compound & space group & case & functional & remark & smallest HSE06 direct gap between the first and second conduction bands near the band edge [eV] \\
\hline
InBiO$_4$ & P2/c & carriers: electrons & hybrid DFT (HSE06) & or more & 3 \\
thortveitite-type indium digermanate & - & - & hybrid DFT (HSE06) & or more & 3 \\
zinc-blende InAs & F-43m & - & hybrid DFT (HSE06) & or more & 3 \\
Zn2GaO2N & Cmc21 & - & hybrid DFT (HSE06) & or more & 3 \\